With HSE06 on r²SCAN geometries, we obtain for one Pb interstitial in porous carbon-doped oxide (SiCOH) with a methyl-to-Si ratio of 2/3 (EF halfway between the valence and conduction band edges) (remark: not checked against measurements; the glass is a bond-switching model; a higher charge may be more stable) a charge state with the lowest formation energy of 1 e.
Calculations on a single Sr atom inserted into an amorphous SiCN:H network with 39 at.% H (EF halfway between the valence and conduction band edges) with HSE06 on r²SCAN geometries (remark: not checked against measurements; the glass is a bond-switching model; no lower charge was tried) yield a charge state with the lowest formation energy of 0.00 e.
With HSE06 on r²SCAN geometries, we obtain for Bi_Si at the extrinsic Frank partial in Si [Fd-3m, no. 227] (Burgers vector 1/3⟨111⟩, line along ⟨110⟩, fault plane (111), core structure: 5/7 ring, with every atom fourfold, one defect per 15.4 Å of line) (remark: not checked against measurements) a most stable charge state at the dislocation core with the Fermi level at mid-gap of 1 e, a most stable charge state in the bulk with the Fermi level at mid-gap of 1 e and a charge transition level ε(+1/0) at the dislocation core, relative to the bulk VBM of 0.72 eV.
Calculations on Al interstitial in hydrogenated amorphous silicon nitride (a-SiN:H, 20 at.% H) (EF halfway between the valence and conduction band edges) with PBEsol on r²SCAN geometries (remark: not checked against measurements; the glass is a bond-switching model; the guest binds to a flaw of the glass in some cells) yield a charge state with the lowest formation energy of 1 e.
Calculations on germanium interstitial in methylated silica glass (SiCOH) with two methyls per three silicon atoms (EF halfway between the valence and conduction band edges) with r2SCAN meta-GGA (remark: not checked against measurements; the glass is a bond-switching model; no lower charge was tried) yield a charge state with the lowest formation energy of 0.00 e.
Calculations on Ti replacing Ga at a screw-type threading dislocation with a c-type Burgers vector in GaN [P63mc, no. 186] (b = [0001], line direction [0001], lowest-energy core found, one defect every 10.4 Å along the line) with HSE06 on r²SCAN geometries (remark: not checked against measurements) yield a most stable charge state at the dislocation core with the Fermi level at mid-gap of 1 e, a most stable charge state in the bulk with the Fermi level at mid-gap of 1 e, a charge transition level ε(+1/0) at the dislocation core, relative to the bulk VBM of 2.79 eV, a charge transition level ε(0/-1) at the dislocation core, relative to the bulk VBM of 2.88 eV and a Fermi level above the bulk VBM at which the defect in the bulk changes between charge states +1 and 0 of 2.94 eV.
With DD-PBE0 on r²SCAN geometries, we obtain for an extra Y atom in hydrogenated amorphous silicon carbonitride (SiCN:H) with 39% H (Fermi level at mid-gap) (remark: not checked against measurements; the glass is a bond-switching model) a charge state with the lowest formation energy of 1 e.
With HSE06 on r²SCAN geometries, we obtain for an additional copper atom in the amorphous Nb2O5 matrix (EF halfway between the valence and conduction band edges) (remark: not checked against measurements; a learned potential made the glass) a charge state with the lowest formation energy of 2 e.